Calculated properties

NbMnIrGa (space group F-43m, No. 216)
functional: DFT (r2SCAN)
mean local plus induced spin moment per Mn atom: 3.35 μB

VPN3 (space group Amm2, No. 38)
functional: DFT (r2SCAN)
DOS at the Fermi level: 0.14 per eV per atom